{"formula": "e + GeFI2 → I + GeFI+ + 2e (dissociative ionization, gas phase)", "xc": "B2GP-PLYP-D3(BJ)//ωB97X-D3(BJ)", "remark": "not checked against measurements", "thermochemical threshold at 0 K [eV]": 10.23}
{"formula": "SiO2/Si(110)", "case": "Si dangling bond (backed by three Si, a centre of the Pb family) near the interface, 0.8 Å into the Si from interface 2, total charge 0, reaction: Si• + H2 → Si-H + H", "xc": "r2SCAN + harmonic transition-state theory", "remark": "one path at one site in one model; the released atom ends up bonded, not free; only H's modes are counted; no tunnelling; the same calculation in HSE06 missed its lab check", "hydrogen-to-deuterium isotope effect on the forward reaction rate at 125 °C": 4.3, "hydrogen-to-deuterium isotope effect on the forward reaction rate at 400 °C": 2.8, "KIE (kH/kD) of the reverse reaction at 125 °C": 3.3, "KIE (kH/kD) of the reverse reaction at 400 °C": 2.1}